First-principles data

Formula; Space group; System; Method; Result
Ru4CuAl5 (101) surface; P4/mmm; 11.8 Å film; DFT (r2SCAN); work function 3.82 eV
HfRu3C; Pm-3m; neutral C vacancy, 40-atom cell, from the pure elements; r2SCAN+SOC; formation energy 0.39 eV